Computed values

We ran GGA-PBE on HfVO4 in P-4m2 (in the unit cell of HfSnO4) and found that its average nearest-neighbor distance is 2.001 angstrom and its mean distance d_avg of the 4 nearest atoms from the V site is 1.977 angstrom.